potassium lanthanum plutonium bromide (KLaPuBr$_6$) [No. 163]
functional: r2SCAN+U
modulus of the Pu atomic spin moment with SO coupling: 5.35 Bohr magnetons
total spin moment (SOC included): 5.86 μB per formula unit

C$_4$H$_4$ILiO$_5$ [No. 14]
functional: r2SCAN+rVV10
average Bader charge of Li: 0.91 e
average Bader charge of H: 0.50 e
average Bader charge of C: 0.81 e
average Bader charge of O: -1.27 e
average Bader charge of I: 0.20 e

nickel palladium oxide (Ni$_2$PdO$_4$) [No. 65]
functional: r2SCAN+U
hole eff. mass (c direction): 0.80 mₑ
hole mass along the a-axis: 1.1 mₑ
b-axis hole effective mass: 2.5 mₑ

intermetallic UNpFeIr [No. 216]
functional: DFT-r2SCAN
average Bader charge of U: 0.83 e
average Bader charge of Np: 0.47 e
average Bader charge of Fe: 0.09 e
average Bader charge of Ir: -1.39 e